First-principles data

## ScTi2VO6 in R3, neutral O vacancy, O-rich
DFT-r2SCAN results
formation energy: 6.3 eV

## Sc17Co15 in Fm-3m, neutral Sc vacancy, Sc-rich
DFT-r2SCAN results
formation energy: -0.3 eV

## Ni₂Ga₃ in P-3m1, no. 164, neutral Ni monovacancy (V_Ni), Ni-rich
DFT-r2SCAN results
formation energy: 1.2 eV

## scandium(III) selenide in Fddd, no. 70, neutral Se monovacancy (V_Se), Se-rich
r2SCAN+rVV10 results
formation energy: 3.7 eV

## Be₁₃C₅N₂ in P4/mmm, no. 123, neutral N monovacancy (V_N), N-rich
DFT-r2SCAN results
formation energy: 5.4 eV

## PtZnAl₄As₄ in I-4, no. 82, neutral Zn monovacancy (V_Zn), Zn-rich
DFT-r2SCAN results
formation energy: 3.2 eV

## manganese(II) orthophosphate in P2₁/c, no. 14, neutral O monovacancy (V_O), O-rich
r2SCAN+U results
formation energy: 4.8 eV

## Nd23Al6Zr5N24 in P-3m1, neutral Al vacancy, Al-rich
DFT-r2SCAN results
formation energy: 0.6 eV

## Mg2NiPt in Fm-3m, neutral Ni vacancy, Ni-rich
DFT-r2SCAN results
formation energy: 0.1 eV

## La2CuAlO6 in R-3, neutral O vacancy, O-rich
DFT-r2SCAN results
formation energy: 2.1 eV

## sulvanite-type copper tantalum telluride, neutral Te monovacancy (V_Te), Te-rich
DFT-r2SCAN results
formation energy: 3.9 eV

## BiAl(BO3)2 in R-3, neutral O vacancy, O-rich
DFT-r2SCAN results
formation energy: 6.1 eV

## LiCoPt₂ in P4/mmm, no. 123, neutral Co monovacancy (V_Co), Co-rich
DFT-r2SCAN results
formation energy: 0.7 eV

## Sc₄TcPt₁₁ in I4/mmm, no. 139, neutral Sc monovacancy (V_Sc), Sc-rich
DFT-r2SCAN results
formation energy: 4.9 eV

## TaNb₃₈O₄₀ in P1, no. 1, neutral O monovacancy (V_O), O-rich
DFT-r2SCAN results
formation energy: 1.8 eV

## InTi4N5 in R-3m, neutral In vacancy, In-rich
DFT-r2SCAN results
formation energy: -2.2 eV